Simulation summary

- the sublimation 1/2 Ru2(C5H4Me)2(CO)4(s) → RuC8H7O2(g), molecular crystal, space group P21/c, 2 formula units per primitive cell: PBE0-D4//rev-vdW-DF2 (remark: the same calculation in rev-vdW-DF2 missed its lab check on differences between like compounds) electronic sublimation energy (no vibrational corrections) 174.7 kJ/mol, ΔH$_{sub}$(298 K) estimated as ΔE$_{static}$ − 2RT 169.8 kJ/mol
- cubic NiAl (Pm$\bar{3}$m), W in solid solution, chemical potentials bounded by the elemental phases or spontaneous vacancy formation, competing compounds not considered: optB86b-vdW on r²SCAN geometries (remark: the same calculation in r2SCAN missed its lab check; this route is in doubt) Q (V_Ni mechanism, equilibrium, Ni-rich, from the most stable site) 5.14 eV, Q (V_Ni mechanism, equilibrium, Al-rich, from the most stable site) 2.51 eV
- free-standing ($\bar{1}$11) slab of monoclinic (P21/c) Hf$_{0.5}$Zr$_{0.5}$O$_2$ with 5 cation layers, layered Hf/Zr ordering, 1 adsorbed NH$_3$ per face, 44 Å² surface cell: LDA on r²SCAN+rVV10 geometries (remark: not checked against measurements) specific surface energy (mean of both faces, relative to the crystal and free NH3 at 0 K) 0.8 J m⁻², formation energy relative to monoclinic P21/c bulk and gas-phase NH$_3$ at 0 K 220.5 meV per cation, binding energy per adsorbed NH$_3$ relative to the pristine film (negative for favorable binding) -1.477 eV
- α-Al2O3 (R-3c), vacancy of Al, charge -2, spin 1/2, about C1 symmetry, nucleus: O with 4 Al at 1.84 to 1.98 Å, 2.62 Å from the atom with the most spin: DD-PBE0 on HSE06 geometries ¹⁷O isotropic hyperfine coupling constant -1.94 MHz, A$_{dip}$(¹⁷O) (A∥ = A$_{iso}$ + 2A_dip) -3.48 MHz, eQV_zz/h at the ¹⁷O nucleus 2.21 MHz, Voronoi atomic spin population ρ 0.016 electrons
- amorphous In-Ga-O with In:Ga = 3:1, O atom (bonded to 4 In at 2.09 to 2.33 Å), pristine, quenched model 2: HSE06 on r²SCAN geometries (remark: such values missed their lab check; a learned potential made the glass) oxygen-17 quadrupolar coupling C_Q 3.66 MHz
- O(2×2)/Ru(0001) (θ = 0.25 ML, hcp hollow), reaction Ru(EtCp)2 → Ru(EtCp)* + EtCp* (dissociative adsorption), 1.01 nm² simulation cell: transition-state theory on r²SCAN+rVV10 (remark: this method missed its lab check on barriers) log₁₀ of the first-order rate constant for reaction from the adsorbed state, in s⁻¹, at 100 °C -0.9, log₁₀ of the first-order rate constant for reaction from the adsorbed state, in s⁻¹, at 200 °C 2.0, log₁₀ of the first-order rate constant for reaction from the adsorbed state, in s⁻¹, at 300 °C 3.9, log₁₀ of the first-order rate constant for reaction from the adsorbed state, in s⁻¹, at 400 °C 5.2
- Rh(CH2CHCH2)2(CH2CHCH) adsorbed on Al/Rh-terminated RhAl(110): rev-vdW-DF2 nearest-neighbour Rh_ads–Al_surf distance 2.37 Å, shortest rhodium-rhodium bond from adsorbate to surface 2.85 Å, nearest-neighbour C_ads–Rh_surf distance 2.06 Å, maximum C–C bond distance in the adsorbate 1.49 Å, longest intra-adsorbate Rh-C bond length 2.39 Å
- amorphous InGaZnO4 of low density (5.53 g/cm³), O atom (bonded to 1 In, 1 Ga and 1 Zn at 1.84 to 2.06 Å), defect-free, quenched sample 5: HSE06 on r²SCAN geometries (remark: such values missed their lab check; a learned potential made the glass) oxygen-17 quadrupolar coupling C_Q 5.16 MHz